{"compound": "wurtzite BeTe", "method": "GGA-PBEsol", "a [Å]": 3.953, "c-axis lattice parameter [Å]": 6.528, "ρ [g/cm3]": 5.136, "average nearest-neighbour interatomic distance [Å]": 2.427, "minimum distance from Te to its nearest neighbors [Å]": 2.427, "maximum distance from Te to its first-shell neighbors [Å]": 2.438, "lab value": "BeTe (zincblende, F-43m): density 5.09 g/cm³ (calculated (X-ray) density)"}
{"compound": "27R-SiC", "space_group": "R3m", "method": "GGA-PBEsol", "a [Å]": 3.080, "c-axis lattice parameter [Å]": 68.04, "ρ [g/cm3]": 3.216, "average nearest-neighbour interatomic distance [Å]": 1.886, "closest interatomic contact involving silicon [Å]": 1.885, "lab value": "a = 3.08, c = 68 Å (27R), density 3.21 g/cm³ (27R)"}